According to r2SCAN with spin-orbit coupling, cubic ordered HgTe0.875Se0.125 (F-43m) has an E_inv (r2SCAN, negative for inverted bands) of -0.81 eV.
According to r2SCAN+rVV10, cubic ordered In0.125Ga0.875Sb (F-43m) has a calculated energy band gap of 0.3 eV.
According to r2SCAN+rVV10, the orthorhombic NaGe3Te4 (010) surface (Cmmm) has an E_surf of 0.3 J m-2.
At the r2SCAN+rVV10 level, monoclinic PbNbTe6 (C2/m) shows a magnetization M of 0.0 μB per atom.